DFT results

| crystal | case | theory | remark | result |
|---|---|---|---|---|
| otherwise H-covered Ge(001) with a (2×1) reconstruction | reaction B2H6(g) → BH3* + BH3(g) (dissociative adsorption; one BH3 stays on the Ge atom) at the two atoms of one dimer (bare Ge and bare Si), 2.56 nm² supercell | rev-vdW-DF2//r²SCAN+rVV10 | r2SCAN+rVV10 missed its lab check on barriers; the products lie above the transition state; the saddle covers only part of the step | activation barrier from the adsorbed state 0.28 eV; transition state energy with respect to the isolated reactants 0.03 eV; energetic span of the reaction path, desorption included (largest rise from any state to a later one) 0.71 eV |
| hydrogen-terminated Si(110) surface | reaction GeCl4(g) + H* → GeCl3* + HCl(g) (exchange with a surface group; the two bonds swap partners) at a surface Si atom, cell area 1.25 nm² | RPBE//r²SCAN+rVV10 | not checked against measurements | Ea (from the adsorbed state) 2.72 eV; ETS relative to the separated reactants 2.90 eV; reverse activation barrier Ea,r with respect to the adsorbed products 2.37 eV; overall barrier for reaction and desorption, taken as the largest uphill energy difference from any earlier to any later state 2.90 eV |
| bare TiN(100) | reaction GaCl3 → GaCl2* + Cl*, 1.16 nm² cell | RPBE//r²SCAN+rVV10 | r2SCAN+rVV10 missed its lab check on barriers; a higher saddle may lie on the way; other bonds change too; the adsorbed molecule has a nearly broken bond; the saddle may be that of another motion | Ea from the adsorbed state 0.67 eV |
| α-cristobalite SiO2(101) with 4.9 Cl per nm² | etch step (*O)3SiCl + H2O(g) → (*O)3Si(OH) + HCl(g) (H2O replacing Cl), 1.63 nm² cell | ωB97M-V//r²SCAN+rVV10 with a CCSD(T) cluster correction | r2SCAN+rVV10 missed its lab check on barriers; a higher saddle may lie on the way | intrinsic activation energy (relative to the adsorbed reactant) 1.05 eV; TS energy relative to separated reactants 0.78 eV; reverse barrier height referenced to the adsorbed products 1.23 eV; effective barrier including desorption, defined as the largest rise from any state to a later state 1.05 eV |